Calculated properties

formula	symmetry	method	result
Cs3HF2	P-3m1	r2SCAN+rVV10	field gradient Vzz (H) 0.017 ×10²¹ V/m²; field gradient's asymmetry (H) 0.00; quadrupole coupling size (H) 0.0012 MHz; highest NQR line (H) 0.0009 MHz; field gradient Vzz (F) -0.014 ×10²¹ V/m²; field gradient's asymmetry (F) 0.00
CsRb2RuCl6	R-3m	r2SCAN+rVV10	field gradient Vzz (Cs) -12.2 ×10²¹ V/m²; field gradient's asymmetry (Cs) 0.04; quadrupole coupling size (Cs) 1.01 MHz; highest NQR line (Cs) 0.217 MHz
TiMn4Pt15	P4/mmm	DFT-r2SCAN	field gradient Vzz (Ti) -0.39 ×10²¹ V/m²; field gradient's asymmetry (Ti) 0.00; quadrupole coupling size (Ti) 2.31 MHz; highest NQR line (Ti) 0.495 MHz
CsMnZr6I14	Cmce	r2SCAN+rVV10	field gradient Vzz (Cs) -1.85 ×10²¹ V/m²; field gradient's asymmetry (Cs) 0.04; quadrupole coupling size (Cs) 0.153 MHz; highest NQR line (Cs) 0.033 MHz; field gradient Vzz (Mn) 1.06 ×10²¹ V/m²; field gradient's asymmetry (Mn) 0.09